First-principles data

DFT (r2SCAN) run on Ca2PbZrO6 in R-3, (10-14) surface finished: surface energy γ = 1.1 J/m2
r²SCAN+U+rVV10 run on CaCu₂O₄ in I4₁/a, (001) face finished: surface energy γ = 1.6 J/m2
r²SCAN+rVV10 run on Cu₃BSe₃ in Pnma, (011) face finished: surface energy γ = 0.5 J/m2
DFT (r2SCAN) run on LaBN₂ in P1̄, (12̄0) face finished: surface energy γ = 1.2 J/m2
DFT (r2SCAN) run on Li₄Cu₂SbAsS₈ in Cm, (010) face finished: surface energy γ = 0.3 J/m2
DFT (r2SCAN) run on Ga₃Al₅Ge₆SiAs₉ in Cm, (103̄) face finished: surface energy γ = 0.8 J/m2
DFT (PBEsol) run on MgSi₄C₄O in P3m1, (011̄4) face (remark: may be polar) finished: surface energy γ = 3.1 J/m2
DFT (r2SCAN) run on BaSnS₂ in P2₁/c, (010) face finished: surface energy γ = 0.2 J/m2
DFT (r2SCAN) run on Cu3O4 in P-1, (110) surface finished: surface energy γ = 0.7 J/m2
DFT (r2SCAN) run on Li₂HgZnGa₂S₆ in C2, (110) face finished: surface energy γ = 0.5 J/m2
DFT (r2SCAN) run on Ga5Ti6O16 in R-3m, (0001) surface finished: surface energy γ = 0.4 J/m2
DFT (r2SCAN) run on Mg₂PtGa in Fm3̄m, (111) face finished: surface energy γ = 0.7 J/m2
DFT (r2SCAN) run on TlAcW₂O₈ in I4̄, (100) face finished: surface energy γ = 0.7 J/m2
DFT (r2SCAN) run on LaCo₃Pt₂ in P6/mmm, (202̄1) face finished: surface energy γ = 1.5 J/m2
DFT (r2SCAN) run on Ta₅HgBi₂ in P4/mmm, (001) face finished: surface energy γ = 0.1 J/m2
DFT (r2SCAN) run on ThNi2Ir3 in P6/mmm, (20-21) surface, no spin finished: surface energy γ = 2.3 J/m2